crystal  symmetry  case  method  remark  result
InGaZnO4 in a low-density amorphous state at 4.75 g/cm³  -  Zn atom (bonded to 4 O; 2.81 Å from the defect) at an O vacancy holding two H (charge 0; as two H on metals; the missing O was bonded to 1 Ga and 2 Zn; nearest metals Ga at 1.8 Å, Zn at 2.0 Å, Zn at 2.8 Å, In at 2.9 Å and Ga at 3.7 Å)  DFT (r2SCAN)  not checked against measurements; a learned potential made the glass; with the core hole its sign may differ  initial-state Zn 1s binding-energy shift (relative to its element's mean in the defect-free film) -0.10 eV; initial-state Zn 1s binding-energy shift (relative to the same atom without the defect) 0.36 eV
gaseous Ta(vinyl)F4⁺  -  doublet, cation of: tetrafluoro(vinyl)tantalum  ωB97X-D3(BJ)  -  Ta-C distance (center to ligand) 2.412 Å; Ta-F distance (center to ligand) 1.824 Å; smallest C-Ta-F angle 81 degrees; largest C-Ta-F angle 176 degrees; smallest F-Ta-F angle 96 degrees; largest F-Ta-F angle 120 degrees
the Σ11 (113)[1-10] symmetric tilt grain boundary in rock-salt TaC  -  -  DFT (r2SCAN)  not checked against measurements  work of separation 4.02 J/m²
solid Rh(cod)(C5H5)  -  molecular crystal, space group P21/c, 4 formula units per primitive cell, hypothetical packing copied from the Co analogue  rev-vdW-DF2  -  density 1.766 g/cm³; lattice constant along the unique axis 7.580 Å; lowest optical phonon wavenumber at Γ 39 cm-1
aqueous conversion of [Sb(SO4)(OH)(H2O)2] (seesaw, singlet, ligand bound by 1 sulfuryl O) to [Sb(HSO4)(OH)2(H2O)] (seesaw, singlet, ligand bound by 1 sulfuryl O, protonated at sulfuryl O)  -  balanced by liquid water; ligand, in any protonation state: sulfate  r2SCAN-D4/SMD//B3LYP-D4 with no outer waters  not checked against measurements  standard Gibbs energy change at 25 °C -3.7 kJ/mol
TiO2 (anatase, 16 f.u.) with Y on 1 of the Ti sites and Cl on 1 of the O sites  -  lowest arrangement found, stress-free, space group Pm, the ideal anatase cell's axes a ≤ b, single domain at 0 K and fixed strain  r2SCAN+rVV10 with PBEsol's Born charges and ε∞  this method missed its lab check; the cell is polar, so this may be a frozen ferroelectric's response  permittivity between fields of ±1 MV/cm (along b) 70.7; polarization induced by 1 MV/cm (along b) 6.17 μC/cm²; energy density stored at 1 MV/cm (along b) 2.94 J/cm³
one Ir atom on free-standing pristine monolayer GaS  -  -  rev-vdW-DF2 on r2SCAN+rVV10 geometries  not checked against measurements; a trap on the path costs more to leave  barrier to pass through the sheet from where it lands 0.41 eV
dissociation of adsorbed HCHO to adsorbed HCO and H on Sc/Si-terminated ScSi(010) (unit cell with c < a < b)  -  -  harmonic transition-state theory on r2SCAN+rVV10//rev-vdW-DF2  the same calculation in rev-vdW-DF2 missed its lab check on barriers; the program warned about an electronic state  log10 of the backward rate constant in s⁻¹ (300 °C, per site at unit coverages) 5.5
amorphous indium gallium zinc oxide with an atomic ratio of In:Ga:Zn = 3:1:1  -  Ga atom (bonded to 4 O and 1 H; to 4 O without the defect; 1.83 Å from the defect) at an O vacancy holding two H (charge 0; as two H on metals; the missing O was bonded to 1 In and 3 Zn; nearest metals Zn at 1.9 Å, Zn at 2.1 Å, In at 2.1 Å, Zn at 2.8 Å and Zn at 3.3 Å)  DFT (r2SCAN)  such values missed their lab check; a learned potential made the glass  quadrupole coupling C_Q of ⁷¹Ga -22.4 MHz; field-gradient asymmetry η 0.35
Ta (tantalum)  Im-3m  freestanding 0.67 nm (111) film, 7-atomic-layer-thick film  PBEsol on rescaled r2SCAN geometries  functionals differ widely on its moments  density of states at the Fermi level 1.10 states/(eV atom)
regular Si-Si bond + Cl near the SiO2/Si(001) interface (model 2)  -  1.9 Å deep in Si, measured from interface 1  HISS  one site in one model; the passivant doesn't stay bonded at the defect; not checked against measurements  binding energy (positive if bound) relative to a free Cl atom (Fermi level at the CBM of Si) 2.09 eV
amorphous In-Zn oxide (In:Zn = 1:1)  -  Zn atom (bonded to 4 O; 3.39 Å from the defect) at an O vacancy (charge 0; the missing O was bonded to 3 In and 1 Zn; nearest metals In at 2.0 Å, In at 2.4 Å, Zn at 2.6 Å, In at 2.8 Å and Zn at 3.4 Å)  DFT (r2SCAN)  not checked against measurements; a learned potential made the glass; with the core hole its sign may differ  initial-state Zn 1s binding-energy shift (relative to its element's mean in the defect-free film) 0.65 eV; initial-state Zn 1s binding-energy shift (relative to the same atom without the defect) -0.20 eV
amorphous In-Ga-Zn oxide (In:Ga:Zn = 2:1:1)  -  In atom (bonded to 5 O; 4.00 Å from the defect) at interstitial H (charge -1; as a hydroxyl; nearest metals In at 2.5 Å, Zn at 2.5 Å, In at 2.6 Å, In at 2.6 Å and Zn at 2.7 Å)  DFT (r2SCAN)  such values missed their lab check, which had only other elements; a learned potential made the glass; metals trap two of the electrons, and in HSE06 such forms are almost never as stable as charge +1  quadrupole coupling C_Q of ¹¹⁵In 191 MHz; field-gradient asymmetry η 0.64
aqueous conversion of [BiF3(H2O)2] (distorted square pyramidal, singlet) to [BiF3(H2O)] (seesaw, singlet)  -  water in the balanced reaction taken as liquid  PBE0-D3(BJ)/SMD//B3LYP-D4 with no outer waters  not checked against measurements  standard Gibbs energy change at 25 °C -2.5 kJ/mol
diamond (carbon)  -  Ru substitutional (Ru_C), neutral defects, 1 × 10²⁰ cm⁻³, 300 K, RTA  PBEsol (partly with r2SCAN force constants) + T-matrix and Boltzmann transport  the same calculation in r2SCAN missed its lab check; from a small supercell, whose images affect the defect strongly  phonon frequency (below which 50% of the heat is carried) 12 THz; phonon mean free path (below which 50% of the heat is carried) 150 nm
gaseous NbFCl2  -  name: dichlorofluoroniobium  PBE0-D3(BJ)//ωB97X-D3(BJ)  the singlet is spin-contaminated, so the true gap may differ much  electronic energy of the singlet relative to the triplet 0.24 eV
a-In-Ga-Zn-O (In:Ga:Zn = 3:2:1) containing an O_i defect  -  at a site where it rests at charge 0 as a peroxide ion, with O bonded to Zn at 2.10 Å, In at 2.13 Å, In at 2.37 Å, and O bonded to Ga at 2.08 Å, In at 2.27 Å, In at 2.58 Å  hybrid DFT (HSE06)  a learned potential made the glass; not checked against measurements, and a related check on crystals missed; a single hole may be bound too weakly; one site in one model  effective correlation energy U -1.11 eV
Sc-doped tetragonal (P42/nmc) ZrO2 with Sc on 6.25% of cation sites and compensating vacancies on 1.56% of O sites  -  epitaxially strained to the (001) plane of the polar phase at -1% biaxial strain, in its own lowest-energy orientation, single Zr30Sc2O63 SQS  DFT (LDA)  the same calculation in r2SCAN+rVV10 missed its lab check  energy relative to the polar Pca21 film -8.3 meV per formula unit
Zr2Al2O7 in the amorphous state  -  reaction Al-O + H2O → Al-OH + H-O of one molecule with one Al-O bond, at one 1.81 Å bond picked as typical, with the attacked Al bonded to 5 O, and the leaving O to 1 Al and 2 Zr at angles of 112° and 133° to the bond, at the transition state  r2SCAN+rVV10  a learned potential made the glass; other bonds change too; the attacked bond doesn't fully break; a higher saddle may lie on the way  Bader charge of the attacked Al 2.52 e; Bader charge of the leaving O -1.42 e; Bader charge of the molecule's O -1.44 e; Bader charge of the transferred H 0.63 e
1212-type TlSr2CaCu2O7  -  r²SCAN geometry  LAK  -  product ρλ of resistivity and mean free path (constant mean free path, along a) 25.8 ×10⁻¹⁶ Ω m²; product ρλ of resistivity and mean free path (constant mean free path, along c) 725 ×10⁻¹⁶ Ω m²; product ρλ of resistivity and mean free path (constant mean free path, from the conductivity's mean over directions) 38.1 ×10⁻¹⁶ Ω m²
HfSiO4  I41/amd  Sn on Hf's site, in its lowest form at each charge  HSEsol  the supercell may bias an open shell's anisotropy; not checked against measurements  slope of the formation energy with tensile biaxial strain in the (001) plane (charge +1, Fermi level at the valence band top) 59 meV/%; slope of the formation energy with tensile strain under uniaxial stress along [100] (charge +1, Fermi level at the valence band top, minimum over orientations) 24 meV/%; slope of the formation energy with tensile strain under uniaxial stress along [100] (charge +1, Fermi level at the valence band top, maximum over orientations) 32 meV/%
gas-phase reaction Mo((CH3)3CN)2(N(CH3)2)2 → Mo(CH3C(CH3)N)((CH3)3CN)(N(CH3)2)2 + CH3  -  -  ωB97M-V//PBE0-D3(BJ)  not checked against measurements  reaction enthalpy at 298 K 258.2 kJ/mol
gaseous MoOCl4  -  name: tetrachlorooxomolybdenum  binary-encounter-Bethe (BEB) theory on Hartree-Fock orbitals with an ωB97M-V threshold  not checked against measurements; Hartree-Fock's electronic state may differ from DFT's  peak total electron-impact ionization cross section 16.2 Å²; electron energy at the peak of the ionization cross section 78 eV
antipolar Pbca-ZrO2 with 6.25% of the host cations replaced by titanium  -  epitaxially strained to the (001) plane of the polar phase at -2% biaxial strain, in its own lowest-energy orientation, single Zr30Ti2O64 SQS  DFT (r2SCAN)  not checked against measurements  energy relative to the polar Pca21 film -24.7 meV per formula unit
N(CH3)2 adlayer on Si-terminated NbSi2(10-12)  -  A = 1.53 nm²  RPBE//rev-vdW-DF2  not checked against measurements; the surface itself rearranges; a forced packing, past saturation; may be far too high, as forms that rebuild the surface were set aside  mean formation energy per adsorbate (7.8 per nm², against CH4(g), NH3(g) and H2(g)) 4.36 eV
gaseous cyclo[CH2CH2CH2CHCH]  -  10 Pa in 100 Pa of N2  unimolecular rate theory on ωB97M-V//PBE0-D3(BJ)  this method missed its lab check on main-group rates; faster routes may be missing  log10 of the total one-step unimolecular decomposition rate in s⁻¹ (100 °C) -21.9; log10 of the total one-step unimolecular decomposition rate in s⁻¹ (200 °C) -14.6; log10 of the total one-step unimolecular decomposition rate in s⁻¹ (300 °C) -9.8; log10 of the total one-step unimolecular decomposition rate in s⁻¹ (400 °C) -6.4; temperature at which the total one-step unimolecular decomposition rate reaches 0.01 s⁻¹ 600 °C
hydroxylated wurtzite ZnO(0001) surface with 5.6 OH per nm² in bridge sites  -  N atom (in C6H18N3Zr; bonded to 2 C and Zr, and to Zn of the surface; one of 2 alike) of the adsorbed product of the step O-H* + Zr(NMe2)4 → O-Zr(NMe2)3* + HNMe2, adsorbate coverage of 0.92 per nm²  HSE06 ΔSCF on r2SCAN+rVV10 geometries  not checked against measurements; the slab has an unscreened polarization field; the product may have lower forms  core-level N 1s binding-energy shift (relative to N bonded to 2 C and Zr in gaseous Zr(NMe2)4) -1.98 eV
pseudomorphic Nb/Au(111)  -  -  rev-vdW-DF2  the same calculation in r2SCAN+rVV10 missed its lab check on wetting  energy per atom to add monolayer 1 from the unstrained bulk metal (negative if it wets) 0.81 eV; energy per atom to add monolayer 2 from the unstrained bulk metal -0.10 eV; energy per atom to add monolayer 3 from the unstrained bulk metal 0.11 eV; change in surface energy from the first monolayer, against the bulk metal 1.75 J/m²; energy per atom to bury the first monolayer under the substrate's top layer -0.92 eV
3C-silicon carbide  -  As interstitial (As_i), q = +5, without phonon-carrier scattering  PBEsol (partly with r2SCAN force constants) + T-matrix and Boltzmann transport  the same calculation in r2SCAN missed its lab check on dopants that give free carriers; the defect's scattering is probably a little low; may not be converged in the phonon mesh  lattice thermal conductivity at 300 K (1e17 defects/cm³) 479 W/(m K); lattice thermal conductivity at 300 K (1e18 defects/cm³) 449 W/(m K); lattice thermal conductivity at 300 K (1e19 defects/cm³) 324 W/(m K); lattice thermal conductivity at 300 K (1e20 defects/cm³) 152 W/(m K)
a-InGaO (In:Ga = 1:2)  -  H atom (neighbours Ga at 1.79 Å (which has 3 O), Ga at 2.16 Å (4 O); nearest O at 2.32 and 2.51 Å; H at 0.910 Å) at an O vacancy holding two H (charge +1; as H2; the missing O was bonded to 4 Ga; nearest metals Ga at 1.9 Å, Ga at 2.2 Å, Ga at 2.3 Å, Ga at 2.3 Å and Ga at 3.3 Å)  HSE06 on r2SCAN geometries  not checked against measurements; a learned potential made the glass; this form is never the stable one in HSE06  isotropic ¹H hyperfine coupling 116 MHz; principal ¹H hyperfine value (smallest in size) 92.0 MHz; principal ¹H hyperfine value (middle in size) 95.0 MHz; principal ¹H hyperfine value (largest in size) 161 MHz
chlorine substituting for oxygen in amorphous indium gallium zinc oxide (In:Ga:Zn = 2:2:1)  -  Fermi level at the conduction-band minimum, relative to ½Cl2 and ½O2  HISS  a learned potential made the glass; not checked against measurements; some of its traps are shallow in r2SCAN, and may ionise in a larger cell  standard deviation over sites of the formation energy (charge -1) 0.67 eV
elementary step HCO* + * → CO* + H* on θ-CuAl2(001) with Al termination  -  -  harmonic transition-state theory on rev-vdW-DF2  this method missed its lab check on barriers  log10 of the forward rate constant in s⁻¹ (200 °C) -1.5; log10 of the forward rate constant in s⁻¹ (300 °C) 1.3; log10 of the forward rate constant in s⁻¹ (400 °C) 3.3; log10 of the backward rate constant in s⁻¹ (300 °C, per site at unit coverages) 11.1